First-principles data

| formula | space group | system | method | remark | substitution energy [eV] |
|---|---|---|---|---|---|
| h-WO3 | #193 | point defect S_O (next to 1 W), 1 of 18 replaced | GGA-PBEsol | - | 3.27 |
| monoclinic Ag3Zn4Al2 | #12 | point defect Pt_Ag (next to 2 Ag, 4 Al and 6 Zn), 1 of 12 replaced | GGA-PBEsol | doubtful | -1.69 |
| NbW5Mo2 | I4/mmm | Ti substituting for Nb, 1 in 4 | r²SCAN | - | -0.28 |
| thortveitite-type Y2Si2O7 | - | point defect Zn_Si, 1 of 6 replaced | HSE06 | - | 10.06 |
| tetragonal La9AlSn2 | #123 | point defect Sb_Sn, 1 of 4 replaced | r2SCAN+SOC | - | -0.63 |
| Li4Cl3Br | Pm-3m | Ag substituting for Li (next to 6 Cl), 1 in 16 | SCAN | doubtful: it includes the strain energy of another functional's geometry | 3.11 |
| stannite-type Cu2HgSnTe4 | - | point defect Si_Cu, 1 of 8 replaced | MACE-MPA-0 (machine-learned potential) | - | 1.52 |
| MgB4 | Pnma | Y substituting for Mg, 1 in 8 | optB86b-vdW | doubtful: it includes the strain energy of another functional's geometry | -0.73 |